First-principles data

Compound & Space group & System & Functional & Formation energy E$_f$ [eV] \\
\hline
AuLiS & Fddd & neutral gold vacancy defect, 24 atoms per supercell, pure elements as reference & DFT-PBE & 1.16 \\